Computed values

formula & symmetry & system & method & remark & result \\
\hline
Na2CoTiO4 & P2/c & - & r²SCAN & - & magnetic moment 0.38 μB/atom \\
Lu$_{3}$Rh$_{3}$As$_{2}$ & P$\bar{6}$2m & - & r²SCAN & - & density 11.05 g/cm³; energy above competing phases -14 meV/atom; cohesive energy 5.56 eV/atom; states at Fermi level 0.27 per eV per atom \\
KMn2AsS & Cmcm & - & r²SCAN & - & volume 23.1 Å³/atom \\
NaEuS2 & R-3m & - & r²SCAN & - & volume 23.8 Å³/atom \\
Ta$_{3}$Ru$_{2}$Ir$_{5}$Cu$_{10}$ & P4/mmm & spin polarization neglected & PBE & - & density 14.23 g/cm³; cohesive energy 5.73 eV/atom; states at Fermi level 0.44 per eV per atom \\
LaB$_{2}$N$_{3}$ & Cmc2$_{1}$ & - & derived from the RPA on formation and cohesion (on PBEsol's orbitals) & - & formation energy per N atom by the RPA -2.54 eV \\
NaVCl$_{3}$ & Pnma & - & r2SCAN+U & - & formation energy -1.78 eV/atom \\
LiNiInF$_{6}$ & P321 & - & r2SCAN+U & the magnetic order is undecided & largest atomic moment 1.75 μB; magnetisation 0.07 T; lead of parallel spins over the best other order 0.0 meV per magnetic atom \\
K$_{2}$PtSe$_{2}$ & Immm & - & HSE06 & - & theoretical least direct gap 2.59 eV \\
SrAu$_{2}$SnSe$_{4}$ & I222 & - & HSEsol & - & theoretical band gap 1.41 eV \\
Cs$_{2}$CoPdF$_{6}$ & I4/mmm & transition: Curie & PBE+U linear response, Monte Carlo & - & Curie temperature by linear response 334 K \\
GdPtAu & Pnma & - & r²SCAN & - & theoretical band gap 0.00 eV \\